Calculated properties

* triclinic Ba5CAs2 [P1]: r²SCAN largest atomic moment 0.06 μB, magnetisation 0.00 T, lead of parallel spins over the best other order 72 meV per magnetic atom
* tetragonal ScMnInBi3 intermetallic [P4/nmm]: r2SCAN+rVV10 largest atomic moment 4.01 μB, magnetisation 0.00 T, size of the spin polarisation at Fermi level 0.00 %, lead of parallel spins over the best other order -105 meV per magnetic atom